Formula & Symmetry & Case & Functional & Remark & Axial ¹⁸³W hyperfine coupling b (A∥ = a + 2b) [MHz] \\
\hline
ordered Hf$_{0.5}$Zr$_{0.5}$O$_2$ & Pc & defect pair of Al incorporated on the Hf sublattice and W incorporated on the Hf sublattice (Al$_{\mathrm{Hf}}$–W$_{\mathrm{Hf}}$), polar orthorhombic phase, Hf and Zr in alternate (001) planes, charge 0, spin 1/2, about C1 symmetry, nucleus: W with 7 O at 1.89 to 2.29 Å, part of the defect and with the most spin & DD-PBE0 on HSE06 geometries & transition-metal guests' couplings missed their lab check; the orbital term is left out, and may be large; the isotropic part lacks core polarization & -35.6 \\